DFT results

- clean monoclinic ZrO$_2$($\bar{1}$11) slab, F atom (in F3S; bonded to S, and to Zr of the surface; F-S 1.81 Å, F-surface Zr 2.29 Å) of reacted SF4 (split into F3S (on O and Zr) and F (on Zr)), adsorbed at an areal density of 0.75/nm²: r²SCAN on r²SCAN+rVV10 geometries (remark: other products may be lower) Bader charge of F (ground state) -0.64 e, Bader charge of F (with the core hole, counting its charge) 0.02 e, adsorbate's gain of Bader electrons with the core hole (which overstates the charge transfer) 0.26
- hydroxylated monoclinic HfO2(001), with 7.6 bridging OH per nm², F atom (bonded to 2 Hf of the surface) of reacted NF3 (split into NO (with O from the slab, on O) and 3 × F (on Hf)), coverage 0.95 per nm²: r²SCAN on r²SCAN+rVV10 geometries (remark: other products may be lower) Bader charge of F (ground state) -0.77 e, Bader charge of F (with the core hole, counting its charge) -0.02 e, adsorbate's gain of Bader electrons with the core hole (which overstates the charge transfer) 0.23